Computed values

When V₃O₄F₂ [Pc] is calculated with r2SCAN+U, the hole mass (at 10° from the normal to the bc plane) is 6.8 m_e, the hole mass (along b) is 7.5 m_e and the hole mass (at 10° from c) is 9.4 m_e.
We ran DFT (r2SCAN) on HfTa(PO₄)₃ [R3c] and found that its hole mass (in the ab plane) is 6.7 m_e and its hole mass (along c) is 6.0 m_e.
When BaTaH7 [P21] is calculated with DFT (r2SCAN), the hole mass (at 5° from a) is 0.75 m_e, the hole mass (along b) is 2.4 m_e and the hole mass (at 5° from the normal to the ab plane) is 8.2 m_e.
We ran r2SCAN+rVV10 on Rb₃As₂Br₉ [P3̄m1] and found that its hole mass (in the ab plane) is 2.4 m_e and its hole mass (along c) is 0.49 m_e.
When Mg₃IO₆ [R3̄] is calculated with DFT (r2SCAN), the hole mass (in the ab plane) is 8.1 m_e and the hole mass (along c) is 13 m_e.
We ran r2SCAN+rVV10 on CsScUS₅ [Cmcm] and found that its hole mass (along a) is 1.3 m_e.
When Cs₃NaIrO₄ [C2/c] is calculated with DFT (r2SCAN), the hole mass (at 2° from [101]) is 36 m_e.
We ran r2SCAN+rVV10 on CmOAt [P4/nmm] and found that its hole mass (in the ab plane) is 0.51 m_e and its hole mass (along c) is 8.6 m_e.